compound & space group & case & theory & remark & result & measured \\
\hline
Mg$_{2}$SeS & R$\bar{3}$m, No. 166 & - & HSE & - & theoretical bandgap energy 2.91 eV & - \\
Ni2BeZn & Fm-3m & - & r²SCAN & - & shear modulus G 54 GPa; modulus of elasticity in tension 148 GPa & - \\
CoPtF6 & R-3 & - & HSE & - & largest local moment 2.66 μ_B; net magnetization 0.34 T; energy of the lowest non-ferromagnetic order relative to the ferromagnetic state 0.0 meV per magnetic atom & - \\
Th3PaO8 & I4/mmm & - & r²SCAN & - & crystallographic density D$_{x}$ 10.09 g/cc; E$_{compound}$ − E$_{competing}$ phases 10 meV per atom; cohesion energy 8.00 eV per atom & - \\
Cr$_{2}$Rh$_{4}$ZnGe & P4/mmm, No. 123 & - & GGA-PBE & - & theoretical bandgap energy 0.00 eV & - \\
NaLa$_{3}$CdO$_{6}$ & R$\bar{3}$c, No. 167 & compare: mixture & LDA against the same mixture & - & E(compound) − E(competing-phase mixture) in DFT-LDA 29 meV per atom & - \\
Cu(OH)Cl & P21/c & - & a test of r2SCAN+rVV10's magnetic order (no splitting calculated) & - & HSE06 mean altermagnetic band splitting 0.000 eV & - \\
V$_{2}$SnC MAX phase & - & - & r²SCAN & - & ΔH$_{f}$ -0.39 eV per atom & - \\
BaN$_{2}$ & Pa$\bar{3}$, No. 205 & - & GGA-PBE & - & total magnetic moment per atom 0.00 μB/atom & - \\
TlAuS$_{2}$ & P2$_{1}$/c, No. 14 & - & r2SCAN+rVV10 & - & ΔH$_{f}$ -0.22 eV per atom & - \\
NaAgBi$_{2}$S$_{4}$ & Cmc2$_{1}$, No. 36 & - & r2SCAN+D3 & - & crystallographic density D$_{x}$ 5.77 g/cc; E$_{compound}$ − E$_{competing}$ phases 61 meV per atom & - \\
LiMgPdCu & P4/nmm, No. 129 & - & GGA-PBEsol & - & ΔH$_{f}$ -0.28 eV per atom & - \\
CeTa2B6 & Immm & no spin & GGA-PBE & - & atomic volume 11.1 Å³/atom & - \\
MnMoO$_{4}$ & Cmcm, No. 63 & - & GGA-PBE & - & ΔH$_{f}$ -1.85 eV per atom & MnMoO4 (monoclinic, C2/m): formation enthalpy -1191.6 kJ/mol, or -2.0584 eV/atom (298 K) \\
LuAgS$_{2}$ & I4$_{1}$md, No. 109 & - & r²SCAN & - & atomic volume 21.0 Å³/atom & - \\
Rb2CoO3 & Cmcm & - & r2SCAN+rVV10 & - & ΔH$_{f}$ -1.47 eV per atom & - \\
MnOF & P4$_{1}$2$_{1}$2, No. 92 & - & r2SCAN+rVV10 & - & atomic volume 10.5 Å³/atom & - \\
K$_{5}$CuSb$_{2}$ & R$\bar{3}$m, No. 166 & - & GGA-PBE & - & total magnetic moment per atom 0.00 μB/atom & - \\
Tm(OH)$_{3}$ & Cc, No. 9 & - & optB86b-vdW & - & atomic volume 9.3 Å³/atom & - \\
LuBiWO$_{6}$ & P2$_{1}$, No. 4 & - & HSE & - & atomic volume 13.7 Å³/atom & - \\
schreibersite (Fe$_{3}$P) & - & - & r²SCAN & - & largest local moment 2.66 μ_B; net magnetization 1.79 T; Fermi-level spin polarization magnitude 36 %; energy of the lowest non-ferromagnetic order relative to the ferromagnetic state 49 meV per magnetic atom & ordered moment 2.12 μB (Fe3P type, for Fe, Fe(I) site, neutron diffraction), saturation magnetisation 1.19 T (tetragonal, 293 K) \\
Li$_{3}$BiO$_{3}$ & P$\bar{3}$, No. 147 & - & HSE & - & total magnetic moment per atom 0.00 μB/atom & - \\
FeCoAl & Cmmm & - & r²SCAN & - & theoretical bandgap energy 0.00 eV & - \\
magnesiocoulsonite (MgV$_{2}$O$_{4}$) & - & - & r²SCAN & - & crystallographic density D$_{x}$ 4.30 g/cc & density 4.31 g/cm³ (magnesiocoulsonite) \\
Na3PrS3 & R-3c & - & r²SCAN & - & crystallographic density D$_{x}$ 3.14 g/cc; E$_{compound}$ − E$_{competing}$ phases 60 meV per atom & - \\
Na$_{2}$GeP$_{2}$ & Ibam, No. 72 & - & DD-RSH-CAM with spin-orbit coupling & - & theoretical lowest direct band-to-band transition energy minus band gap in DD-RSH-CAM 0.28 eV & - \\
Ba$_{2}$AsF & Pmmn, No. 59 & - & the RPA on formation and cohesion (on PBEsol's orbitals) & from grey As & E$_{f}$ (RPA) -2.28 eV per atom & - \\
BaAgTiRuO6 & F-43m & - & HSE & - & ΔH$_{f}$ -1.88 eV per atom & - \\
TlMnF3 & Pm-3m & - & HSE & - & theoretical minimum direct energy gap 4.53 eV; crystallographic density D$_{x}$ 6.74 g/cc & density 6.79 g/cm³ (cubic perovskite) \\
LaNiP & P6$_{3}$/mmc, No. 194 & - & r²SCAN & - & ΔH$_{f}$ -1.26 eV per atom & - \\
ScHfOs2Ir6 & Amm2 & no spin & r²SCAN & - & atomic volume 15.0 Å³/atom & - \\
KLi2MnF6 & P2/m & - & r2SCAN+U & - & theoretical bandgap energy 0.70 eV & - \\